Q: What does LDA give for Ag<sub>4</sub>CuAuV<sub>2</sub>Te<sub>8</sub> [I-4m2]?
A: The volume per atom is 27.8 Å³ per atom.

Task: estimate the optB88-vdW result for the (110) surface of La3Ni3Ge2 [Cmcm] (7.8 Å film).
Answer: vacuum work function 2.59 eV

Q: What does HSEsol give for magnesium on the niobium site in C15 NbCo<sub>2</sub> (1 in every 8 substituted)?
A: The density of states N(E) averaged over approximately E<sub>F</sub> ± 0.4 eV is 0.529 states/eV per atom, the DOS spin polarization near E<sub>F</sub> is -2.23 %, the total spin moment per cell is 34.88 μ_B and the largest on-site spin moment is 2.179 μ_B.

Task: estimate the mBEEF result for a neutral Li-on-Ti antisite (site 3 of 3) in LiTi3O6 [R3] (40-atom cell).
Answer: density of states N(E) averaged over approximately E<sub>F</sub> ± 0.4 eV 0.277 states/eV per atom, DOS spin polarization near E<sub>F</sub> 26.84 %, total spin moment per cell 0.995 μ_B and largest on-site spin moment 0.160 μ_B